Simulation summary

formula & symmetry & case & method & result \\
\hline
Mg$_{5}$Zn & P$\bar{6}$m2 & (11$\bar{2}$0) surface plane, 6.3 Å thick layer & PET-OMat-S (machine-learned potential) & specific surface energy 0.64 J m⁻² \\
Sc$_{2}$W$_{2}$C$_{3}$ & C2/m & (110) surface plane, 9.1 Å thick layer & vdW-DF3-opt1 & near-Fermi-level density of states (DOS, window half-width ≈ 0.2 eV) 0.593 states/eV per atom \\
Pb$_{4}$Se$_{3}$Te & P2$_{1}$/m & (001) surface plane, 10.1 Å thick layer & SCAN & ionization potential 4.97 eV \\
Al$_{2}$S$_{3}$ & Cmc2$_{1}$ & - & HSE06+D3(BJ) & conduction-band effective mass 0.51 mₑ \\